Calculated properties

We ran RPA+ on r²SCAN's orbitals on migration of the Te_Si–V_Si pair in 4H-silicon carbide (charge state -2) (remark: this method missed its lab check) and found that its migration barrier (within the (0 0 1) plane) is 4.72 eV.